crystal, symmetry, system, functional, remark, result
3C-silicon carbide, -, "Ti replacing Si, neutral charge state", HSE06 (partly with r2SCAN force constants) + T-matrix, "not checked against measurements; from a small supercell, whose images affect the defect strongly", frequency of resonant phonon scattering 6.6 THz
the gas-phase dissociation IrCp(C2Me2)(CO) → IrCp(C2Me2) + CO, -, C2Me2: 2-butyne, B2GP-PLYP-D3(BJ)//ωB97X-D3(BJ), not checked against measurements, bond dissociation energy at 0 K 1.27 eV
gas-phase EI fragmentation Pd(PF₃) + e⁻ → [PF₃]⁺ + Pd + 2e⁻, -, -, CCSD(T)//ωB97X-D3(BJ), not checked against measurements, thermochemical onset at 0 K 13.40 eV
rock salt AlN, -, unstrained, DFT-LDA, the same calculation in r2SCAN+rVV10 missed its lab check, relative energy with respect to the wurtzite phase 194.0 meV per formula unit
BF3 adsorbed on bare RuAl(110), -, "coverage 1.00 per nm², intact", rev-vdW-DF2, -, "min. d(B–Ru), adsorbate B to surface Ru 2.47 Å"
Al(acac)I2 adsorbed on Al/Ir-terminated IrAl(110), -, acac: acetylacetonate, r2SCAN+rVV10//rev-vdW-DF2, "the same calculation in rev-vdW-DF2 missed its lab check on binding energies; some starts fell apart, so it may be short-lived", "G_ads (harmonic), 10 Pa, 200 °C -1.25 eV; G_ads (harmonic), 10 Pa, 300 °C -0.90 eV; G_ads (harmonic), 10 Pa, 400 °C -0.57 eV"
amorphous SiO2 with 4.1 OH per nm², -, "reaction OH* + CF3COOH → O2CCF3* + H2O (surface group's replacement), 1.45 nm² cell", transition-state theory on ωB97M-V//r2SCAN+rVV10 with a CCSD(T) cluster correction, not checked against measurements; one patch of a glass that a learned potential made, log10 of the rate constant in s⁻¹ from the adsorbed state at 400 °C 2.1
reaction Al(CH3)(Cp)* → Al(CH3)* + (Cp)* on Al/Co-terminated CoAl(110), -, -, harmonic transition-state theory on r2SCAN+rVV10//rev-vdW-DF2, the same calculation in rev-vdW-DF2 missed its lab check on barriers; the energy of spin polarization is rev-vdW-DF2's; the slab's lower magnetic state isn't used, base-10 logarithm of the forward reaction rate constant in s⁻¹ at 200 °C 6.7; base-10 logarithm of the forward reaction rate constant in s⁻¹ at 300 °C 7.9; base-10 logarithm of the forward reaction rate constant in s⁻¹ at 400 °C 8.7; log10 of the backward rate constant in site⁻¹ s⁻¹ at 300 °C and unit coverages 8.5
the second transition state in the aqueous cleavage of the B-O bond of B(OH)2-OSi(OH)3 (a cluster model of borosilicate glass) by HF2⁻, -, "3 further explicit waters, etchant at 1 mol/L, associative path; at this point: H transfer", ωB97M-V/SMD//B3LYP-D4, -, Wiberg bond order (WBO) of the boron–oxygen bond to the leaving group 0.80; IAO net charge q(B) of the central atom 0.95 e; IAO charge on the leaving O -0.91 e
zinc-blende SiGe, F-43m, "Co on Si's site, an ordered alloy, net spin 1 μB at charge 0 and 2 μB at charge -1", HSE06 hybrid DFT, may be a broken-symmetry spin state; such values missed their lab check, "lattice relaxation energy in charge state 0, starting from the relaxed structure of charge state -1 0.06 eV; Huang–Rhys factor for lattice relaxation after the charge-state change -1 → 0, evaluated in charge state 0 4.8; effective phonon frequency ħΩ for charge state 0 in the 0/-1 configuration coordinate diagram 13 meV; lattice relaxation energy in charge state -1, starting from the relaxed structure of charge state 0 0.08 eV; Huang–Rhys factor for lattice relaxation after the charge-state change 0 → -1, evaluated in charge state -1 6.0; effective phonon frequency ħΩ for charge state -1 in the 0/-1 configuration coordinate diagram 14 meV"
Li, Im-3m, "(001) top surface, current along [100], single crystal with fully diffuse surfaces", r2SCAN + a Boltzmann size-effect model, -, thin-film resistivity at 295 K and 5 nm thickness 17.2 μΩ-cm; thin-film resistivity at 295 K and 10 nm thickness 13.3 μΩ-cm; thin-film resistivity at 295 K and 20 nm thickness 11.5 μΩ-cm
MoO(H₂O)(NH) bound to the (001) face of β-Mo₂N terminated by both molybdenum and nitrogen, -, -, rev-vdW-DF2, -, net adsorbate charge (Bader partitioning of the electron density) -0.77 e; work function change upon adsorption at one adsorbate per 1.08 nm² -0.53 eV; upper end of the adsorbate's harmonic vibrational spectrum 3694 cm^-1
bare Ru(0001) surface, -, "surface Ru atom (bonded to H and 9 Ru, and to C of the adsorbate; level with the adsorbate-free surface's top heavy atom; one of 2 alike) beside intact adsorbed C2H4, adsorption density 0.99 nm⁻²", r2SCAN on r2SCAN+rVV10 geometries, -, "initial-state Bader charge of Ru (no core hole) 0.03 e; QTAIM charge of Ru in the presence of the core hole, including the hole's charge -0.24 e"
clean monoclinic HfO₂(001) slab, -, "surface Hf atom (bonded to 5 O, and to O of the adsorbate; 0.9 Å below the adsorbate-free surface's top heavy atom) beside intact adsorbed EtOH, adsorption density 0.95 nm⁻²", r2SCAN on r2SCAN+rVV10 geometries, "the surface is metastable, as it has a lower form; at best metastable, as a reacted form is lower", "initial-state Bader charge of Hf (no core hole) 2.61 e; QTAIM charge of Hf in the presence of the core hole, including the hole's charge 2.75 e"
S_Se defect in a free-standing 1T-PtSe₂ monolayer, -, -, HSE06 hybrid DFT, "such sites, shapes and spins missed their lab check", total spin magnetization for charge state 0 0.0 Bohr magnetons; d_min(S–Pt) in charge state 0 2.40 Å; Bader charge of the S atom in charge state 0 -0.31 e
surface-hydroxylated (0001) α-Al₂O₃ (areal density of bridging OH = 15.3 nm⁻²), -, "intact adsorbed SiH2I2, adsorption density 0.73 nm⁻²", r2SCAN on r2SCAN+rVV10 geometries, -, vacuum-level shift upon adsorption (vs. the adsorbate-free surface) 1.47 eV
Ru in place of one N atom in the top plane of the N-terminated ε-TaN(10-11) surface, -, -, rev-vdW-DF2, this method missed its lab check on pure metals, "substitution energy (Ru taken from solid Ru, N returned to gaseous NH3 minus 3/2 H2) 2.37 eV; segregation energy ΔE_seg referenced to a like site 4.8 Å beneath the surface (negative values favour this site) -4.58 eV"
polar orthorhombic Hf₀.₅Zr₀.₅O₂ (space group 29) with cation-site La at 12.5% and compensating O vacancies on 3.12% of the O sublattice, -, "coherently strained (001) film, 0% biaxial, disorder represented by one Hf₁₄Zr₁₄La₄O₆₂ quasirandom cell, single ferroelectric domain, 1-axis long, 3-axis parallel to the fluorite-referenced polarization", r2SCAN meta-GGA, not checked against measurements, "d33,eff of a clamped film along the film normal -1.46 pm/V"
Mn segregated to the coincidence interface between Mo(110) and Si-terminated 3C-SiC(111), -, "areal solute density 1/0.84 nm⁻², commensurate 6:5 surface cells, θ = 19.5°, ε(SiC) = 2.3%, 0.2%", RPBE, "not checked against measurements; an idealized interface, with no sites tried inside the SiC", "E_seg,min (from a bulk Mo substitutional site, negative if bound) -0.31 eV"
porous OSG (SiCOH) with CH3/Si = 2/3 (Si₂₇C₁₈O₄₅H₅₄ cell), -, "one HCl molecule, deepest energy well in a single cell, centered 2.91 Å from the closest atom of the undisturbed matrix, with a closest contact of 1.86 Å between H and O", r2SCAN on r2SCAN+rVV10 geometries, not checked against measurements; the glass is a bond-switching model, "gas insertion energy E_ins (w.r.t. the free gas, negative for binding) -0.28 eV"
diffusion of the Mo vacancy along the (211) twin boundary in C11b MoSi2, -, -, RPBE, not checked against measurements, E_seg relative to the same defect in bulk MoSi₂ (negative = bound) -0.59 eV
gaseous SiBr3I, -, 10 Pa in 100 Pa of N2, unimolecular rate theory on ωB97M(2)//PBE0-D3(BJ), the same calculation in ωB97M-V missed its lab check on main-group rates, "upper-limit log10 k_tot (k_tot in s⁻¹), single-step unimolecular dissociation, all channels, 100 °C -24.1; upper-limit log10 k_tot (k_tot in s⁻¹), single-step unimolecular dissociation, all channels, 200 °C -15.9; upper-limit log10 k_tot (k_tot in s⁻¹), single-step unimolecular dissociation, all channels, 300 °C -10.8; upper-limit log10 k_tot (k_tot in s⁻¹), single-step unimolecular dissociation, all channels, 400 °C -7.3; temperature at which the upper bound on the total single-step unimolecular decomposition rate constant reaches 0.01 s⁻¹ 660 °C"
"a-InGaZnO₄ surface, no adsorbates", -, "etch step (*Cl)(*O)2ZnCl → the surface without it + ZnCl2(g) (ZnCl2 leaving; once the site has reacted with 2 HCl), 1.16 nm² surface cell", RPBE//r2SCAN+rVV10, not checked against measurements; one patch of a glass that a learned potential made; other bonds change too; the products lie above the transition state; the saddle covers only part of the step, overall barrier including desorption (largest rise from any state to a later one) 0.45 eV
gaseous RhCp2, -, name: bis(cyclopentadienyl)rhodium, binary-encounter-Bethe (BEB) theory on Hartree-Fock orbitals with an ωB97M-V threshold, not checked against measurements; Hartree-Fock's electronic state may differ from DFT's, total ionisation cross section σ_ion for 50 eV electrons 26.0 Å²; total ionisation cross section σ_ion for 70 eV electrons 27.5 Å²; total ionisation cross section σ_ion for 100 eV electrons 26.8 Å²; total ionisation cross section σ_ion for 200 eV electrons 21.4 Å²; total ionisation cross section σ_ion for 500 eV electrons 12.6 Å²; total ionisation cross section σ_ion for 1000 eV electrons 7.69 Å²